orthorhombic ordered Hf0.5Ti0.25Zr0.25O2 (Amm2, No. 38)
functional: AM05
remark: doubtful: the cell and its end members may not have kept one structure
alloy formation enthalpy from the Amm2 parent compounds Hf3ZrO8 and Ti3ZrO8: 23.47 meV atom⁻¹